Calculated properties

Within MS-B86bl, the CaLa2Pt2 (100) surface in P4/mbm (slab thickness = 4.0 Å) (remark: doubtful: it includes the strain energy of another functional's geometry) is found to have a surface energy of 0.87 J/m2.